Simulation summary

formula & symmetry & case & method & specific surface energy [J/m^2] \\
\hline
RbNa$_2$SbO$_4$ & I$\bar{4}$2m, tetragonal & (1 0 0) slab, 14.9 Å thick layer & DFT-PBEsol & 0.5 \\
ScBiSe & P4/nmm & (110) surface, 8.1 Å film & DFT-PBEsol & 0.5 \\